Mo in No. 229, random substitution of molybdenum by rhodium, concentration of 12.0 per 100 host sites by PBEsol → root mean square deviation (RMSD) of atomic positions from the lattice sites 0.08 Å, peak principal strain w.r.t. the perfect crystal of equal volume, any cell, error up to 2 percentage points 0.2 %
RuAl in Pm-3m, randomly placed Ti atoms on Al sites, 6.1 per 100 lattice sites, or 12% of the Al sites by PBEsol → root mean square deviation (RMSD) of atomic positions from the lattice sites 0.02 Å, peak principal strain w.r.t. the perfect crystal of equal volume, any cell, error up to 2 percentage points 0.2 %
Cu in Fm-3m, randomly placed Ta atoms on Cu sites, 12.0 per 100 lattice sites by PBEsol → root mean square deviation (RMSD) of atomic positions from the lattice sites 0.10 Å, peak principal strain w.r.t. the perfect crystal of equal volume, any cell, error up to 2 percentage points 0.5 %